Computed values

NbWMo2 [P4/mmm] was studied in DFT-r2SCAN, where its volume equals 16.2 Å³ per atom. Within DFT-r2SCAN, wurtzite AlP [P63mc] is found to have an electron density of states mass of 1.1 m_e, an effective density of conduction states at 300 K of 2.9e+19 per cm³, a distance to the next conduction band of 0.72 eV, a hole mass of 0.96 m_e, a hole density of states mass of 1.5 m_e and an effective density of valence states at 300 K of 4.8e+19 per cm³.